Calculated properties

| Crystal | Case | Theory | Remark | Total electron-impact ionization cross section at 500 eV [Å²] | Total electron-impact ionization cross section at 1000 eV [Å²] |
|---|---|---|---|---|---|
| gaseous SeF6 | name: selenium hexafluoride | binary-encounter-Bethe (BEB) theory on G0W0 levels//ωB97X-D3(BJ) | not checked against measurements | 5.99 | 3.85 |